First-principles data

When the (110) face of orthorhombic ordered Hf$_{0.5}$Ti$_{0.5}$NiSn (Pmn2$_1$, #31) (11.5 Å film) is calculated with DFT (PBE), the surface formation energy is 1.99 J/m2.
We ran SevenNet-l3i5 (machine-learned potential) on the neutral V$_{Mo}$ defect (next to 6 Mo and 2 Ta) in rhombohedral MoTa (R$\bar{3}$m, #166) (32-atom cell, Ta-rich) and found that its energy of formation is 2.41 eV.
We ran PET-MAD-S 1.6 (machine-learned potential) on rhombohedral ordered In$_{0.25}$Ga$_{0.25}$Al$_{0.5}$Sb (R3m, #160) and found that its elastic tensor component C$_{44}$ is 21.48 GPa.
When the (010) surface of TaNbO5 (Cm) (7.7 Å film) is calculated with DFT (PBEsol), the VBM depth below vacuum is 6.49 eV.